Computed values

With LAK on r2SCAN geometries, we obtain for an O atom (bonded to 1 In and 2 Ga; 3.68 Å from the defect) at interstitial H (charge +1; as a hydroxyl; nearest metals Ga at 2.6 Å, In at 2.6 Å, Zn at 2.6 Å, Zn at 2.9 Å and Ga at 3.2 Å) in amorphous InGaZnO4 (remark: such values missed their lab check; a learned potential made the glass; includes a lasting rearrangement of the glass) a ¹⁷O quadrupole coupling C_Q (eQV_zz/h) of 4.88 MHz.